LiMgSn4 in P4/mmm / r2SCAN / planar-surface αs: 17 % / daylight transmittance at a film thickness of 10 nm: 14 %
SnSb2 in P-3m1, no. 164 / r2SCAN / planar-surface αs: 10 % / plasmonic quality factor −ε1/ε2 at 300 nm: 4.74 / reflectivity at 300 nm: 86 % / daylight transmittance at a film thickness of 10 nm: 18 % / reflectance difference between polarizations at 300 nm: 1 points
Ni2InSn3 in Fmm2 / r2SCAN / planar-surface αs: 34 % / plasmonic quality factor −ε1/ε2 at 633 nm: 0.21 / reflectivity at 633 nm: 62 % / daylight transmittance at a film thickness of 10 nm: 19 % / reflectance difference between polarizations at 633 nm: 7 points / mean imaginary relative permittivity ε″ due to interband transitions in the 800–2500 nm range: 48.6
SrYB4 in P6/mmm / r2SCAN / planar-surface αs: 58 % / plasmonic quality factor −ε1/ε2 at 532 nm: 0.00 / reflectivity at 532 nm: 34 % / daylight transmittance at a film thickness of 10 nm: 49 % / reflectance difference between polarizations at 532 nm: 5 points
Zr2BiTlCl4 in P-6m2, no. 187 / r2SCAN+rVV10 / planar-surface αs: 52 % / plasmonic quality factor −ε1/ε2 at 1550 nm: 3.27 / reflectivity at 1550 nm: 72 % / reflectance difference between polarizations at 1550 nm: 66 points
HfZrBr4Cl2 in C2/m, wavelength: 633, thickness: 10 / r2SCAN+rVV10 / planar-surface αs: 70 % / daylight transmission through a film of thickness 10 nm: 97 % / width of the spectral range with hyperbolic behavior: 1.67 eV
InY3 in Pm-3m, no. 221 / r2SCAN / planar-surface αs: 43 % / plasmonic quality factor −ε1/ε2 at 532 nm: 0.36 / reflectivity at 532 nm: 50 % / daylight transmittance at a film thickness of 10 nm: 38 % / reflectance difference between polarizations at 532 nm: 0 points
Os2B3 in P63/mmc, no. 194 / r2SCAN+rVV10 / planar-surface αs: 52 % / plasmonic quality factor −ε1/ε2 at 633 nm: 0.00 / reflectivity at 633 nm: 37 % / daylight transmittance at a film thickness of 10 nm: 37 % / reflectance difference between polarizations at 633 nm: 10 points / second-highest principal plasma energy divided by the highest: 1